The initial uptake of HfI4 with no inhibitor on clean Cu(111) vs. hydroxylated m-ZrO2(-111) with 4.5 bridging OH/nm² (P_prec = 10 Pa) was studied in transition-state theory on optB88-vdW//r²SCAN+rVV10 (no better than guessing on published processes) (remark: r2SCAN+rVV10 missed its lab check on sticking probabilities; first steps on ideal surfaces, not a film's selectivity; this approach missed its lab check on selectivity; uptake on Cu(111) may be too high; uptake on ZrO2 may be too high), where its log10(R_Cu(111)/R_ZrO2) for uptake at 150 °C equals 0.0, its log10(R_Cu(111)/R_ZrO2) for uptake at 250 °C equals 0.0 and its log10(R_Cu(111)/R_ZrO2) for uptake at 350 °C equals -0.8. The etch step (*N)2(*NH)Si(NH2) + HF(g) + NH3(g) → (*N)2SiF(NH2)···*NH2 + NH3(g) (HF adding across the Si-N back bond (to *NH), with NH3 as the proton's relay) on β-Si3N4(0001) surface with 6.0 NH2 and 6.0 NH groups per nm² (surface unit cell of 1.50 nm²) was studied in transition-state theory on RPBE//r²SCAN+rVV10 (remark: r2SCAN+rVV10 missed its lab check on barriers; a lower path may exist), where its log10 of the rate constant (s⁻¹) from the adsorbed state at 25 °C equals -17.8, its log10 of the rate constant (s⁻¹) from the adsorbed state at 250 °C equals -5.3 and its log10 of the rate constant (s⁻¹) from the adsorbed state at 600 °C equals 1.3.